compound  space group  case  functional  smallest gallium–arsenic separation at maximum stress between atoms that were neighbours at zero strain [Å]  length of the longest original Ga–As bond at the stress maximum [Å]
AsGa  F-43m, No. 216  under a constant hydrostatic tension of 2 GPa, in tension along [111], other stresses relaxed, stress and strain counted from the hydrostatic state  r²SCAN  2.5  2.83